KZnScTe3 (space group No. 63) by r2SCAN+rVV10 -> net magnetization 0.00 μB per atom